{"compound": "4H-silicon carbide", "space_group": "P63mc", "system": "Mg-on-Si substitution neighboring a vanadium-on-Si substitution, 4H polytype, charge 0, Cs symmetry, atom: the defect's Mg, with 4 C as neighbours", "method": "r2SCAN", "remark": "a nearby empty level may soften the modes too much", "on-site force constant along the stiffest axis (all other atoms fixed) [eV/Å²]": 13.5, "second-largest eigenvalue of the single-atom Hessian (all other atoms frozen) [eV/Å²]": 10.7, "on-site force constant along the softest direction (all other atoms fixed) [eV/Å²]": 9.72}